r²SCAN on r²SCAN+rVV10 geometries predicts that an N atom (in NH2; bonded to 2 H, and to In of the surface) of the adsorbed product of the step NH3 → NH2* + H* (NH3 dissociates at a bond to H) on bare InP(110) (coverage 0.68 per nm²) (remark: the product may have lower forms) has a net Bader charge of the nitrogen atom in the ground state of -1.29 e, a Bader charge on N in the core-hole state, including the charge of the hole of -1.23 e and a gain in QTAIM electron population of the adsorbate due to the core hole (exaggerates the charge transfer) of 0.39.